Computed values

Task: estimate the DFT-r2SCAN result for cubic ZrOS.
Answer: calculated density 4.94 g/cm³, decomposition energy (negative if stable) -30 meV atom⁻¹ and E_coh 6.63 eV atom⁻¹
Experiment gives it a density of 4.87 g/cm³ (cubic).

Q: What does DFT-r2SCAN give for SrHg5 (space group C2/m, no. 12)?
A: The calculated density is 11.43 g/cm³, the decomposition energy (negative if stable) is -7 meV atom⁻¹, the E_coh is 1.02 eV atom⁻¹ and the total DOS at the Fermi energy is 0.37 per eV per atom.

Q: What does DFT-r2SCAN give for NbNi (space group R-3m, no. 166)?
A: The calculated density is 8.98 g/cm³, the decomposition energy (negative if stable) is 11 meV atom⁻¹, the E_coh is 5.75 eV atom⁻¹ and the total DOS at the Fermi energy is 0.88 per eV per atom.

Q: What does DFT-r2SCAN give for Hf3BN2 (space group Immm, no. 71)?
A: The calculated density is 12.88 g/cm³, the decomposition energy (negative if stable) is 10 meV atom⁻¹, the E_coh is 7.38 eV atom⁻¹ and the total DOS at the Fermi energy is 0.21 per eV per atom.

Task: estimate the DFT-r2SCAN result for PtIn6Ga2O8 (space group Fm-3m, no. 225).
Answer: calculated density 7.58 g/cm³, decomposition energy (negative if stable) -36 meV atom⁻¹ and E_coh 4.52 eV atom⁻¹

Task: estimate the DFT-HSE06 result for Er2O2S (space group P-3m1, no. 164).
Answer: calculated density 8.38 g/cm³ and decomposition energy (negative if stable) -99 meV atom⁻¹
When it is measured, the density is 8.16 g/cm³ (X-ray).

Task: estimate the DFT-r2SCAN result for wolframite InTaO4 (space group P2/c).
Answer: calculated density 8.22 g/cm³, decomposition energy (negative if stable) -59 meV atom⁻¹ and E_coh 6.22 eV atom⁻¹

Task: estimate the DFT-r2SCAN result for Pb2ZrTiO6 (space group I4mm, no. 107).
Answer: calculated density 7.94 g/cm³, decomposition energy (negative if stable) 30 meV atom⁻¹ and E_coh 5.90 eV atom⁻¹

Q: What does r2SCAN+U give for Sr4V4O11 (space group Pm, no. 6)?
A: The calculated density is 5.13 g/cm³ and the decomposition energy (negative if stable) is 31 meV atom⁻¹.

Task: estimate the DFT-r2SCAN result for YPd15Sn4 (space group P4/mmm, no. 123).
Answer: calculated density 11.01 g/cm³, decomposition energy (negative if stable) 2 meV atom⁻¹, E_coh 4.49 eV atom⁻¹ and total DOS at the Fermi energy 0.13 per eV per atom

Task: estimate the r2SCAN+rVV10 result for RbAuTe (space group P63/mmc, no. 194).
Answer: calculated density 6.92 g/cm³, decomposition energy (negative if stable) -48 meV atom⁻¹, E_coh 3.12 eV atom⁻¹ and total DOS at the Fermi energy 0.02 per eV per atom

Task: estimate the r2SCAN+rVV10 result for CrVSe2Cl2 (space group Pmm2, no. 25).
Answer: calculated density 4.26 g/cm³, decomposition energy (negative if stable) 53 meV atom⁻¹ and E_coh 3.99 eV atom⁻¹

Q: What does DFT-r2SCAN give for hexagonal BaCoO3?
A: The calculated density is 6.22 g/cm³, the decomposition energy (negative if stable) is -66 meV atom⁻¹, the E_coh is 5.08 eV atom⁻¹ and the total DOS at the Fermi energy is 0.49 per eV per atom.
Measurements on it find a density of 6.1 g/cm³ (BaNiO3 type).

Task: estimate the r2SCAN+rVV10 result for Bi2ClF5 (space group P21/m, no. 11).
Answer: calculated density 7.35 g/cm³, decomposition energy (negative if stable) 30 meV atom⁻¹ and E_coh 3.76 eV atom⁻¹

Q: What does DFT-r2SCAN give for anti-K2NiF4-type Ba4As2O?
A: The calculated density is 5.14 g/cm³, the decomposition energy (negative if stable) is -18 meV atom⁻¹ and the E_coh is 4.16 eV atom⁻¹.

Task: estimate the r2SCAN+rVV10 result for GdCrB4 (space group Pbam, no. 55).
Answer: calculated density 7.03 g/cm³, decomposition energy (negative if stable) -94 meV atom⁻¹, E_coh 6.22 eV atom⁻¹ and total DOS at the Fermi energy 0.05 per eV per atom